r2SCAN on HSE06 geometries predicts that a complex of silicon on the carbon site and an oxygen interstitial in 4H-SiC (4H polytype, charge -1, spin 1/2, on the hexagonal site of C, about Cs symmetry, nucleus: C with 4 Si at 1.86 to 1.91 Å, 4.25 Å from the atom with the most spin) (remark: this charge is never the stable one; in a test radical the isotropic part was over 25% off the all-electron value) has an isotropic ¹³C hyperfine coupling a of 19.5 MHz and an axial ¹³C hyperfine coupling b (A∥ = a + 2b) of 1.78 MHz.
PBEsol on HSE06 geometries predicts that a complex of aluminum at a substitutional site and boron at a substitutional site in C in Fd$\bar{3}$m (charge +1, spin 1/2, about Cs symmetry, nucleus: C with 4 C at 1.53 to 1.54 Å, 2.37 Å from the atom with the most spin, mean of 2 alike) (remark: probably depends on the cell's size) has an isotropic ¹³C hyperfine coupling a of 6.93 MHz, an axial ¹³C hyperfine coupling b (A∥ = a + 2b) of 3.88 MHz and a net spin on the atom (in its Voronoi cell) of 0.026 electrons.